Calculated properties

Within HISS, a slab cut parallel to the (100) plane of BaSe$_{4}$TiZn (about 12 Å thick (on the ordered crystal's own axes)) is found to have an electron affinity χ of 3.7 eV.
Within HSEsol, Ca$_{2}$PdPt (space group Fm$\bar{3}$m, #225) is found to have a calculated band gap of 0.0 eV.